Computed values

Task: estimate the PBEsol on r²SCAN geometries result for one impact of a neutral 5 eV F atom on bare Si(100), with buckled dimers (p(2×2)) (incident along the normal, on a line that passes 1.79 Å from Si at the top and 0.84 Å from Si 1.4 Å below the top, slab at 0 K) (remark: not checked against measurements; one trajectory, not a mean; too near zero to tell its sign).
Answer: post-impact energy change, relaxed slab holding the F plus departed species at rest, referenced to the pristine slab plus free projectile -1.48 eV